First-principles data

Formula & Space group & Case & observed & Functional & Remark & Electron affinity χ [eV] \\
\hline
GaSe & - & freestanding sheet & - & PBEsol & - & 3.81 \\
(010) orthorhombic Y$_{2}$Sc$_{3}$N$_{5}$ surface & Immm, #71 & slab thickness = 4.7 Å & - & PBEsol & - & 2.69 \\
(11-20) rhombohedral CdZnS$_{2}$ surface & R3m, #160 & slab thickness = 7.9 Å & - & PBE+D3(BJ) & - & 3.98 \\
(100) tetragonal KNa$_{2}$AsO$_{4}$ surface & I-42m, #121 & slab thickness = 14.3 Å & - & PBEsol & - & 3.03 \\
(11-20) hexagonal YSeH surface & P-6m2, #187 & slab thickness = 3.8 Å & - & LAK & - & 4.45 \\
Cd2PI & P3m1 & (11-20) surface, 8.7 Å film & - & PBE & - & 3.85 \\
monoclinic Hf$_{3}$S$_{4}$Se$_{2}$ & C2/m, #12 & freestanding sheet, 1L & - & PBE+D3(BJ) & - & 5.05 \\
(100) orthorhombic GeTe surface & Pnma, #62 & slab thickness = 6.0 Å & GeTe (R3m): electron affinity = 4.2 eV (2e+20 carriers per cm³, from Al-Al2O3-GeTe junction, tunnelling) & PBE+SOC & - & 3.34 \\
(11-20) wurtzite ZnSe surface & P6$_{3}$mc, #186 & slab thickness = 6.1 Å & ZnSe (F-43m): electron affinity = 4.09 eV (300 K) & r2SCAN & - & 3.37 \\
(11-20) rhombohedral Y$_{2}$ScInN$_{4}$ surface & R-3m, #166 & slab thickness = 8.3 Å & - & HSEsol & - & 2.34 \\
(11-20) trigonal LaLuO$_{3}$ surface & P3m1, #156 & slab thickness = 7.5 Å & - & LAK & - & 1.24 \\
(100) tetragonal BaFe$_{2}$PAs surface & I4mm, #107 & slab thickness = 3.8 Å & - & WC & doubtful & 3.98 \\
(111) antifluorite Li$_{2}$S surface & Fm-3m, #225 & slab thickness = 9.9 Å & - & HSE06@PBE & - & 0.94 \\
(11-20) trigonal InGaAlP$_{3}$ surface & P3m1, #156 & slab thickness = 4.0 Å & - & PBE & - & 3.54 \\
(11-20) wurtzite HgS surface & - & slab thickness = 8.3 Å & - & HSE06 & - & 4.46 \\
Sc$_{3}$In$_{2}$N$_{5}$ & - & (100) thin film, roughly 9 Å in thickness, a {211} face of the cubic parent, outermost scandium substituted with gallium & - & PBEsol & - & 4.63 \\
triclinic Mo$_{3}$Se$_{2}$S$_{4}$ & P1, #1 & freestanding sheet, 2L & - & HSE06@PBE & doubtful & 3.77 \\
Al2NP & P3m1 & (11-20) surface, 5.2 Å film & - & HSE06 & - & 3.56 \\
(11-20) rhombohedral Al$_{2}$AsSb surface & R3m, #160 & slab thickness = 8.5 Å & - & PBEsol & - & 4.22 \\
(11-20) wurtzite GaSb surface & P6$_{3}$mc, #186 & slab thickness = 8.6 Å & GaSb (zinc blende, F-43m): electron affinity = 4.06 eV & HSE06 & - & 3.64 \\
(010) monoclinic Sn$_{2}$SiGe$_{3}$ surface & Cm, #8 & 4.2-Å-thick slab passivated with hydrogen & - & PBE & - & 2.83 \\
(10-10) hexagonal SnGe surface & P6$_{3}$mc, #186 & 3.7-Å-thick slab passivated with hydrogen & - & PBEsol & - & 3.52 \\
PbSnSSe & R3m & (11-20) surface, 8.4 Å film & - & PBEsol & - & 3.60 \\
(11-20) rhombohedral InBNSb surface & R3m, #160 & slab thickness = 3.6 Å & - & r2SCAN & - & 3.25 \\
galena (PbS) & Fm-3m, #225 & (110) face, slab thickness = 4.3 Å & PbS (Fm-3m): electron affinity = 4.6 eV (300 K) & r2SCAN & - & 2.95 \\
(010) orthorhombic AlNbO$_{4}$ surface & Pbcn, #60 & slab thickness = 5.6 Å & - & r2SCAN+D3(BJ) & - & 3.42 \\
rhombohedral WS$_{2}$ & - & freestanding sheet, 2L & - & PBE0 & doubtful & 3.33 \\
1T-SnS$_{2}$ & - & freestanding sheet, 4L & SnS2 (P-3m1): electron affinity = 4.2 eV & HSE06 & - & 4.99 \\
BiSbTe3 & - & sheet & - & PBE+D3(BJ) & - & 4.26 \\
rutile GeO2 & P42/mnm & (100) surface, 6.6 Å film & - & rSCAN & - & 6.05 \\
(001) monoclinic YNbO$_{4}$ surface & P2/c, #13 & slab thickness = 10.5 Å & - & PBE & - & 3.48 \\
(110) orthorhombic TiSnS$_{4}$ surface & Imma, #74 & slab thickness = 7.6 Å & - & LDA & - & 5.80 \\